First-principles data

amorphous In-Zn-O with In:Zn = 1:2, Zn atom (bonded to 4 O; 3.53 Å from the defect) at two interstitial H from a split H2 (charge 0; as one H on metal and a hydroxyl; the metals nearest to either H are Zn at 1.6 Å, Zn at 2.4 Å, Zn at 2.4 Å, Zn at 2.5 Å and In at 2.6 Å) by HSE06 on r²SCAN geometries (remark: such values missed their lab check; a learned potential made the glass) → ⁶⁷Zn quadrupole coupling constant (C_Q) -27.9 MHz
amorphous Ga-Zn-O with Ga:Zn = 1:5, Zn atom (bonded to 4 O at 1.87 to 2.04 Å), defect-free quenched configuration #5 by r²SCAN with semicore states (remark: such values missed their lab check; a learned potential made the glass) → ⁶⁷Zn quadrupole coupling constant (C_Q) 27.8 MHz
amorphous In-Zn-O with In:Zn = 1:5, Zn atom (bonded to 4 O; 3.91 Å from the defect) at interstitial H (charge +1; as a hydroxyl; nearest metals Zn at 2.3 Å, Zn at 2.4 Å, Zn at 2.5 Å, Zn at 2.6 Å and Zn at 3.1 Å) by DFT-r2SCAN (remark: such values missed their lab check; a learned potential made the glass) → ⁶⁷Zn quadrupole coupling constant (C_Q) -18.9 MHz, electric field gradient asymmetry parameter 0.72
amorphous Ga-Zn-O with Ga:Zn = 1:2, Zn atom (bonded to 4 O at 1.87 to 2.45 Å), defect-free quenched configuration #5 by LAK on r²SCAN geometries (remark: such values missed their lab check; a learned potential made the glass) → ⁶⁷Zn quadrupole coupling constant (C_Q) 49.6 MHz